Calculated properties

## gaseous Mn(NH2)(CO)3, name: amidotricarbonylmanganese
ωB97X-D3(BJ) results
charge on the Mn atom from Hirshfeld population analysis (HPA): 0.16 e
stockholder (Hirshfeld) charge on the amido ligand: -0.10 e
minimum Hirshfeld charge on a single CO ligand: -0.03 e
maximum Hirshfeld partial charge among the CO ligands: 0.00 e